{"formula": "Mg2Pd5Ag4Au", "sg": "Cm", "xc": "MS-PBEl", "remark": "doubtful: it includes the strain energy of another functional's geometry", "formation energy [eV per atom]": -0.30}
{"formula": "Al5Cu3NiCo", "sg": "P4mm", "xc": "LDA", "remark": "doubtful: it includes the strain energy of another functional's geometry", "formation energy [eV per atom]": -0.41}
{"formula": "GeSiO4", "sg": "Pc", "xc": "r2SCAN", "formation energy [eV per atom]": -2.40}
{"formula": "AgKCO3", "sg": "Ibca", "xc": "HSE06", "formation energy [eV per atom]": -1.35}